Calculated properties

RPBE//rev-vdW-DF2 gives the reaction Rh(acac)(cod)* → Rh(cyclo[CCH2CH2CHCHCH2CH2CH])(acac)* + H* on Rh(211) precovered with 4.5 Si per nm² (1.78 nm² cell, acac: acetylacetonate, cod: 1,5-cyclooctadiene) a transition-state energy relative to the adsorbed reactant of 1.14 eV and a transition-state level on the energy profile, with the gas-phase reactant as zero of 0.93 eV.
r2SCAN+rVV10//rev-vdW-DF2 gives the reaction Ru(CH2CHCHCH2)(CO)3* → Ru(CH2CHCHCH2)(CO)2* + CO* on Ru(0001) precovered with 7.5 CO per nm² (1.59 nm² cell) (remark: the same calculation in rev-vdW-DF2 missed its lab check on clean surfaces' barriers; the saddle has no imaginary mode on a rigid slab) a transition-state energy relative to the adsorbed reactant of 0.04 eV and a transition-state level on the energy profile, with the gas-phase reactant as zero of -3.70 eV.